InLaSr2Se5 [Cmc21, no. 36] / r²SCAN+rVV10 / electron DOS mass mde 0.29 m_e / effective conduction band density of states (300 K) 3.9e+18 cm^-3 / ΔE to next CB 0.47 eV / effective hole mass 1.7 m_e / valence-band density-of-states effective mass 3.9 m_e / VB effective density of states at room temperature 2e+20 cm^-3
ReRbO2F4 [P-421m, no. 113] / r²SCAN+rVV10 / electron DOS mass mde 30 m_e / effective conduction band density of states (300 K) 4.2e+21 cm^-3 / ΔE to next CB 0.00 eV / valence-band density-of-states effective mass 44 m_e / VB effective density of states at room temperature 7.2e+21 cm^-3 / VB1–VB2 splitting 0.00 eV